First-principles data

Task: estimate the r2SCAN+rVV10 result for orthorhombic K7TaAs4 [Pmn21, orthorhombic].
Answer: normalized first moment of the occupied As 4p projected density of states about the VBM -1.09 eV